First-principles data

When an O atom (bonded to 2 In and 1 Ga at 1.80 to 2.15 Å) in a-InGaZnO (In:Ga:Zn = 1:2:1) (pristine, quenched model 1) is calculated with r2SCAN with semicore states (remark: such values missed their lab check; a learned potential made the glass), the ¹⁷O quadrupole coupling constant (C_Q) is 5.57 MHz.

We ran r²SCAN on an O atom (bonded to 3 In and 1 Ga; 2.97 Å from the defect) at interstitial H (charge -1; as H on metal; nearest metals In at 1.7 Å, In at 2.4 Å, In at 3.1 Å, Zn at 3.3 Å and Zn at 3.6 Å) in a-InGaZnO (In:Ga:Zn = 4:2:3) (remark: such values missed their lab check; a learned potential made the glass; usually not the lowest form at this charge; the sign means little, as η is near 1) and found that its ¹⁷O quadrupole coupling constant (C_Q) is 2.11 MHz and its asymmetry η<sub>Q</sub> of the quadrupole coupling tensor is 0.97.

When an O atom (bonded to 1 In, 1 Ga and 1 Zn at 1.86 to 2.08 Å) in amorphous InGaZnO4 of low density (5.53 g/cm³) (defect-free, quenched sample 6) is calculated with r²SCAN (remark: such values missed their lab check; a learned potential made the glass), the ¹⁷O quadrupole coupling constant (C_Q) is 4.93 MHz and the asymmetry η<sub>Q</sub> of the quadrupole coupling tensor is 0.35.

We ran LAK on r2SCAN geometries on an O atom (bonded to 2 In and 2 Zn at 2.02 to 2.23 Å) in a-InGaZnO (In:Ga:Zn = 1:1:2) (pristine, quenched model 4) (remark: such values missed their lab check; a learned potential made the glass; the sign means little, as η is near 1) and found that its ¹⁷O quadrupole coupling constant (C_Q) is -1.84 MHz.

We ran LAK on r2SCAN geometries on an O atom (bonded to 1 In and 2 Ga; 3.87 Å from the defect) at an O vacancy (charge +2; the missing O was bonded to 4 Ga; nearest metals Ga at 2.1 Å, Ga at 2.1 Å, Ga at 2.1 Å, Ga at 2.2 Å and Ga at 3.3 Å) in indium gallium oxide (amorphous, 1 In per 2 Ga) (remark: such values missed their lab check; a learned potential made the glass) and found that its ¹⁷O quadrupole coupling constant (C_Q) is 5.00 MHz.

We ran LAK on r2SCAN geometries on an O atom (bonded to 4 In; to 3 In without the defect; 2.59 Å from the defect) at interstitial H (charge -1; as H on metal; nearest metals In at 1.8 Å, In at 2.0 Å, Ga at 2.8 Å, In at 3.1 Å and Zn at 3.2 Å) in amorphous In-Ga-Zn oxide (In:Ga:Zn = 2:2:1) (remark: such values missed their lab check; a learned potential made the glass; usually not the lowest form at this charge) and found that its ¹⁷O quadrupole coupling constant (C_Q) is 2.10 MHz.

We ran LAK on r2SCAN geometries on an O atom (bonded to 2 In and 1 Ga at 1.85 to 2.11 Å) in amorphous In-Ga-Zn oxide (In:Ga:Zn = 3:1:2) (defect-free, quenched sample 3) (remark: such values missed their lab check; a learned potential made the glass) and found that its ¹⁷O quadrupole coupling constant (C_Q) is 4.76 MHz.

We ran LAK on r2SCAN geometries on an O atom (bonded to 1 Ga and 2 Zn; 2.82 Å from the defect) at interstitial H (charge +1; as a hydroxyl; nearest metals Zn at 2.5 Å, Zn at 2.7 Å, Zn at 2.8 Å, Ga at 2.8 Å and Ga at 3.1 Å) in gallium zinc oxide (amorphous, 1 Ga per 2 Zn) (remark: such values missed their lab check; a learned potential made the glass; includes a lasting rearrangement of the glass) and found that its ¹⁷O quadrupole coupling constant (C_Q) is 4.73 MHz.

When an O atom (bonded to 3 In and 1 Ga; 3.46 Å from the defect) at interstitial H (charge +1; as a hydroxyl; nearest metals In at 2.6 Å, In at 2.7 Å, Zn at 2.7 Å, Zn at 2.8 Å and Zn at 3.0 Å) in amorphous In-Ga-Zn oxide (In:Ga:Zn = 2:1:2) is calculated with HSE06 on r2SCAN geometries (remark: such values missed their lab check; a learned potential made the glass; the sign means little, as η is near 1), the ¹⁷O quadrupole coupling constant (C_Q) is 1.96 MHz.

We ran HSE06 on r2SCAN geometries on an O atom (bonded to 3 In at 2.06 to 2.11 Å) in amorphous In-Ga-Zn oxide (In:Ga:Zn = 3:2:1) (defect-free, quenched sample 2) (remark: such values missed their lab check; a learned potential made the glass) and found that its ¹⁷O quadrupole coupling constant (C_Q) is 5.37 MHz.

When an O atom (bonded to 2 In and 1 Ga; 2.90 Å from the defect) at an O vacancy holding one H (charge +1; as H on metal; the missing O was bonded to 3 In and 1 Zn; nearest metals In at 1.9 Å, In at 2.5 Å, In at 2.5 Å, Zn at 2.6 Å and In at 3.3 Å) in a-InGaZnO (In:Ga:Zn = 5:1:3) is calculated with r²SCAN (remark: such values missed their lab check; a learned potential made the glass; includes a lasting rearrangement of the glass), the ¹⁷O quadrupole coupling constant (C_Q) is 4.64 MHz and the asymmetry η<sub>Q</sub> of the quadrupole coupling tensor is 0.39.

When an O atom (bonded to 2 In and 1 Ga; 3.43 Å from the defect) at interstitial H (charge -1; as a hydroxyl; nearest metals Zn at 2.5 Å, Ga at 2.6 Å, In at 2.8 Å, In at 2.9 Å and In at 3.0 Å) in amorphous In-Ga-Zn oxide (In:Ga:Zn = 2:3:1) is calculated with HSE06 on r2SCAN geometries (remark: such values missed their lab check; a learned potential made the glass; metals trap two of the electrons, and in HSE06 such forms are almost never as stable as charge +1; includes a lasting rearrangement of the glass), the ¹⁷O quadrupole coupling constant (C_Q) is 5.18 MHz.

When an O atom (neighbours Ga at 1.86 Å (which has 5 O), Ga at 1.88 Å (6 O), In at 2.07 Å (4 O); 3.52 Å from the defect) at an O vacancy (charge 0; the missing O was bonded to 1 In and 3 Ga; nearest metals In at 1.5 Å, Ga at 1.6 Å, Ga at 2.7 Å, Ga at 2.7 Å and Ga at 3.1 Å) in indium gallium oxide (amorphous, 1 In per 1 Ga) is calculated with HSE06 on r2SCAN geometries (remark: such values missed their lab check; a learned potential made the glass; includes a lasting rearrangement of the glass), the ¹⁷O quadrupole coupling constant (C_Q) is 4.43 MHz and the asymmetry η<sub>Q</sub> of the quadrupole coupling tensor is 0.34.

When an O atom (bonded to 2 In, 1 Ga and 1 Zn; 3.44 Å from the defect) at an O vacancy (charge 0; the missing O was bonded to 1 In, 1 Ga and 1 Zn; nearest metals Ga at 1.7 Å, In at 1.8 Å, Zn at 2.5 Å, Zn at 3.3 Å and Zn at 3.5 Å) in a-InGaZnO (In:Ga:Zn = 1:3:6) is calculated with LAK on r2SCAN geometries (remark: such values missed their lab check; a learned potential made the glass), the ¹⁷O quadrupole coupling constant (C_Q) is 5.31 MHz.

When an O atom (bonded to 2 Ga and 1 Zn; 2.91 Å from the defect) at interstitial H (charge -1; as H on metal; nearest metals Zn at 1.7 Å, Zn at 1.7 Å, Zn at 2.4 Å, Zn at 3.1 Å and In at 3.1 Å) in a-InGaZnO (In:Ga:Zn = 1:3:2) is calculated with r²SCAN (remark: such values missed their lab check; a learned potential made the glass; usually not the lowest form at this charge), the ¹⁷O quadrupole coupling constant (C_Q) is 5.26 MHz and the asymmetry η<sub>Q</sub> of the quadrupole coupling tensor is 0.60.

When an O atom (bonded to 2 In and 1 Ga at 1.90 to 2.18 Å) in indium gallium oxide (amorphous, 3 In per 1 Ga) (pristine, quenched model 2) is calculated with r²SCAN (remark: such values missed their lab check; a learned potential made the glass), the ¹⁷O quadrupole coupling constant (C_Q) is 4.46 MHz and the asymmetry η<sub>Q</sub> of the quadrupole coupling tensor is 0.47.